Calculated properties

According to PBEsol + Boltzmann transport with a constant mean free path, orthorhombic CuS (relaxed using the r2SCAN functional, a the shortest axis and c the longest) (remark: not checked against measurements) has a three-axis average of the transverse orbital MR at a field-mean free path product of 100 T nm of 0.76 %, a three-axis average of the transverse orbital MR at a field-mean free path product of 1000 T nm of 27 %, an orbital LMR at B × MFP = 100 T nm (mean of three axes) of 0.52 % and an orbital LMR at B × MFP = 1000 T nm (mean of three axes) of 5.8 %.
At the r2SCAN + Boltzmann transport with a constant mean free path level, filled skutterudite LaOs4As12 (r2SCAN-relaxed structure) (remark: not checked against measurements) shows a three-axis average of the transverse orbital MR at a field-mean free path product of 100 T nm of 1.8 %, a three-axis average of the transverse orbital MR at a field-mean free path product of 1000 T nm of 35 %, an orbital LMR at B × MFP = 100 T nm (mean of three axes) of 0.76 % and an orbital LMR at B × MFP = 1000 T nm (mean of three axes) of 10 %.
According to HSE06 + Boltzmann transport with a constant mean free path, PdCu4 (P4_2/m, #84) (r2SCAN-relaxed structure) (remark: not checked against measurements) has a three-axis average of the transverse orbital MR at a field-mean free path product of 100 T nm of 7.5 %, a three-axis average of the transverse orbital MR at a field-mean free path product of 1000 T nm of 120 %, an orbital LMR at B × MFP = 100 T nm (mean of three axes) of 4.2 % and an orbital LMR at B × MFP = 1000 T nm (mean of three axes) of 52 %.
According to LAK + Boltzmann transport with a constant mean free path, LiSrGe2 (Pnma, #62) (r²SCAN meta-GGA geometry, axes labelled c, a, b from longest to shortest) (remark: not checked against measurements) has a three-axis average of the transverse orbital MR at a field-mean free path product of 100 T nm of 0.71 %, a three-axis average of the transverse orbital MR at a field-mean free path product of 1000 T nm of 36 %, an orbital LMR at B × MFP = 100 T nm (mean of three axes) of 0.44 % and an orbital LMR at B × MFP = 1000 T nm (mean of three axes) of 14 %.
According to LAK + Boltzmann transport with a constant mean free path, VRh (P4/mmm, #123) (r2SCAN-relaxed structure) (remark: not checked against measurements; the lattice has imaginary phonons at 295 K in one or more functionals) has a three-axis average of the transverse orbital MR at a field-mean free path product of 100 T nm of 0.35 %, a three-axis average of the transverse orbital MR at a field-mean free path product of 1000 T nm of 10 %, an orbital LMR at B × MFP = 100 T nm (mean of three axes) of 0.15 % and an orbital LMR at B × MFP = 1000 T nm (mean of three axes) of 4.4 %.
According to r2SCAN + spin-orbit coupling + Boltzmann transport with a constant mean free path, Ca3Au (Pnma, #62) (geometry optimized at the r²SCAN level, axis convention c < a < b) (remark: not checked against measurements) has a three-axis average of the transverse orbital MR at a field-mean free path product of 100 T nm of 5.7 %, a three-axis average of the transverse orbital MR at a field-mean free path product of 1000 T nm of 130 %, an orbital LMR at B × MFP = 100 T nm (mean of three axes) of 2.3 % and an orbital LMR at B × MFP = 1000 T nm (mean of three axes) of 29 %.
At the LAK + Boltzmann transport with a constant mean free path level, Ga (Cmcm) (r2SCAN structure, axes a < c < b) (remark: not checked against measurements; the lattice has imaginary phonons at 295 K in one or more functionals) shows a three-axis average of the transverse orbital MR at a field-mean free path product of 100 T nm of 0.78 %, a three-axis average of the transverse orbital MR at a field-mean free path product of 1000 T nm of 24 %, an orbital LMR at B × MFP = 100 T nm (mean of three axes) of 0.32 % and an orbital LMR at B × MFP = 1000 T nm (mean of three axes) of 9.2 %.
According to r2SCAN + Boltzmann transport with a constant mean free path, Y3Ni4B4C3 (I4/mmm) (r2SCAN structure) (remark: not checked against measurements) has a three-axis average of the transverse orbital MR at a field-mean free path product of 100 T nm of 3.4 %, a three-axis average of the transverse orbital MR at a field-mean free path product of 1000 T nm of 77 %, an orbital LMR at B × MFP = 100 T nm (mean of three axes) of 1.5 % and an orbital LMR at B × MFP = 1000 T nm (mean of three axes) of 18 %.
According to LAK + Boltzmann transport with a constant mean free path, YNiAl2 (Cmcm) (r2SCAN structure, axes a < c < b) (remark: not checked against measurements) has a three-axis average of the transverse orbital MR at a field-mean free path product of 100 T nm of 0.79 %, a three-axis average of the transverse orbital MR at a field-mean free path product of 1000 T nm of 22 %, an orbital LMR at B × MFP = 100 T nm (mean of three axes) of 0.25 % and an orbital LMR at B × MFP = 1000 T nm (mean of three axes) of 6.7 %.
According to LAK + Boltzmann transport with a constant mean free path, LuPt (Pnma, #62) (r²SCAN geometry, b < c < a setting) (remark: not checked against measurements) has a three-axis average of the transverse orbital MR at a field-mean free path product of 100 T nm of 1.9 %, a three-axis average of the transverse orbital MR at a field-mean free path product of 1000 T nm of 47 %, an orbital LMR at B × MFP = 100 T nm (mean of three axes) of 1.1 % and an orbital LMR at B × MFP = 1000 T nm (mean of three axes) of 24 %.
At the PBEsol + Boltzmann transport with a constant mean free path level, TaNi2TeSe (Pnma, #62) (r²SCAN meta-GGA geometry, axes labelled c, a, b from longest to shortest) (remark: not checked against measurements; without dispersion, so weakly bound layers or chains may lie too far apart) shows a three-axis average of the transverse orbital MR at a field-mean free path product of 100 T nm of 1.7 %, a three-axis average of the transverse orbital MR at a field-mean free path product of 1000 T nm of 45 %, an orbital LMR at B × MFP = 100 T nm (mean of three axes) of 1.4 % and an orbital LMR at B × MFP = 1000 T nm (mean of three axes) of 18 %.
At the LAK + Boltzmann transport with a constant mean free path level, PtHg2 (P4/mmm) (r2SCAN structure) (remark: not checked against measurements; the lattice has imaginary phonons at 295 K in one or more functionals) shows a three-axis average of the transverse orbital MR at a field-mean free path product of 100 T nm of 0.49 %, a three-axis average of the transverse orbital MR at a field-mean free path product of 1000 T nm of 17 %, an orbital LMR at B × MFP = 100 T nm (mean of three axes) of 0.23 % and an orbital LMR at B × MFP = 1000 T nm (mean of three axes) of 8.6 %.